First-principles data

Q: What does HSE give for LiReO2F4 (space group No. 113)?
A: The calculated least direct gap is 5.01 eV.

Q: What does vdW-DF-cx give for SbAsP2Se6 (space group No. 1)?
A: The calculated band gap is 0.44 eV.

Task: estimate the r²SCAN result for W3ReSi8 (space group No. 123).
Answer: shear modulus 189.4 GPa and Young's modulus 449 GPa

Q: What does r²SCAN give for Fe2NiP (space group No. 82)?
A: The formation energy is -0.32 eV per atom.